First-principles data

Task: estimate the PBEsol result for the band of the antisymmetric Si-Cl stretch of Cl bonded to Si (2 modes per cell) at the reacting site after the step SiHCl3(g) → SiCl3* + H* (at the two atoms of one dimer (bare Ge and bare Ge)) on clean Si(001)-2×1 (2.4 nm² cell) (remark: the product may have lower forms).
Answer: intensity-weighted mean harmonic frequency 558 cm⁻¹